Calculated properties

According to AM05, tetragonal LaPtGe (I4$_{1}$md, tetragonal) has a calculated E$_{g}$ of 0.00 eV. In the lab, it shows a band gap of 0 eV (tI12 (LaPtSi type), a metal, no gap). According to DFT (LDA), TaNbRe2 (C2/m) has a calculated E$_{g}$ of 0.00 eV. At the DFT (LDA) level, KNaAu2 (P4/mmm) shows a calculated E$_{g}$ of 0.00 eV. According to hybrid DFT (HSE06), rhombohedral Sn$_{2}$STe (R$\bar{3}$m, rhombohedral) (remark: doubtful: the step to a band edge, which was taken from another method's bands, may not hold here) has a calculated E$_{g}$ of 0.00 eV. At the r²SCAN+rVV10 level, a sheet of BiSbSTe2 (two layers, parallel, Te over Te) shows a calculated E$_{g}$ of 0.69 eV. According to HSE06@PBE, hexagonal PbMgSe$_{2}$ (P6$_{3}$mc, hexagonal) has a calculated E$_{g}$ of 1.85 eV. At the mBJ level, orthorhombic hafnium zirconate (HfZrO$_{4}$) (Pmma, orthorhombic) (superlattice, 2/2 stacking) shows a calculated E$_{g}$ of 5.04 eV. At the DFT-PBEsol level, monoclinic ZrTaN$_{2}$ (C2/m, monoclinic) shows a calculated E$_{g}$ of 0.00 eV. At the WC level, monoclinic Pd$_{4}$SnPbGe$_{2}$ (Pm, monoclinic) (superlattice, 1/1 stacking) shows a calculated E$_{g}$ of 0.00 eV. At the HSE06@PBE level, a two-dimensional structure of molybdenum(IV) selenide (MoSe$_{2}$) (bilayer, one layer rotated by 180°, Se directly above Se) shows a calculated E$_{g}$ of 1.94 eV. According to DFT (LDA), orthorhombic Fe$_{2}$PdPtNi$_{4}$ (Pmm2, orthorhombic) (superlattice, 1/1 stacking) has a calculated E$_{g}$ of 0.00 eV. At the DFT-PBE level, hexagonal SrPtAl (P$\bar{6}$m2, hexagonal) shows a calculated E$_{g}$ of 0.00 eV. According to HSE06@PBE, tetragonal BaSrHfZrO$_{6}$ (P4mm, tetragonal) (superlattice, 1/1 stacking) has a calculated E$_{g}$ of 5.27 eV. At the AM05 level, monoclinic Ta$_{2}$PSbS$_{2}$ (Cm, monoclinic) shows a calculated E$_{g}$ of 0.00 eV. At the revPBE level, trigonal Ta$_{2}$NbVC$_{2}$ (P3m1, trigonal) (superlattice, 1/1 stacking) shows a calculated E$_{g}$ of 0.00 eV. According to GW (G0W0 from PBE), 2H-tungsten(IV) selenide (remark: doubtful) has a calculated E$_{g}$ of 1.26 eV. In experiments on WSe2 (P63/mmc), the band gap is 1.2 eV (indirect).